DFT-HSE06 gives monoclinic Fe5Co2Ni5 (C2/m) a magnetization M of 1.86 μB per atom.

DFT-HSE06 gives Pd2AgAuZn (Cmcm) a mean atomic volume of 15.7 Å3/atom.

WC predicts that orthorhombic Ba4Au2BiP (Pmmm) (strained +3.38% in shear between [001] and [010]) (remark: doubtful: the gap is so narrow that the bands may be crossed or inverted) has a calculated E_g^dir of 0.529 eV.

BEEF-vdW predicts that orthorhombic RuPd3Pt2Si3 (Amm2) has an average DOS within approximately ±0.2 eV of the Fermi level of 0.524 states/eV per atom.

HSE03 gives rhombohedral Mg2RhAl3 (R-3m) (at 20 GPa) a mean atomic volume of 14.4 Å3/atom.

PET-OMat-S (machine-learned potential) gives trigonal SrPb2Te3 (P-3m1) a lowest ω_opt(Γ) (< 0 if imaginary) of 36.55 cm-1.

vdW-DF-cx predicts that V3Al (Cmcm) has an average DOS within approximately ±0.2 eV of the Fermi level of 0.747 states/eV per atom.

DFT-HSE06 predicts that tetragonal Cd2Zn2SeTe3 (P-4m2) has a mean atomic volume of 30.4 Å3/atom.